First-principles data

| Crystal | System | Theory | Remark | Result |
|---|---|---|---|---|
| gaseous MgCp2(OH2) | name: aquabis(cyclopentadienyl)magnesium | ωB97M-V without VV10//ωB97X-D3(BJ) | not checked against measurements | mean static electronic polarizability 19.5 Å³ |
| bare Cu(100) slab | Si atom (in ClH2Si; bonded to 2 H and Cl, and to 4 Cu of the surface) of the adsorbed product of the step SiH2Cl2 → SiH2Cl* + Cl*, coverage 0.99 per nm² | RPBE ΔSCF on r2SCAN+rVV10 geometries | its lab check passed, but had no case like this; the product may have lower forms | core-level Si 2p3/2 binding energy (from the Fermi level, calibrated to one measured line) 100.51 eV |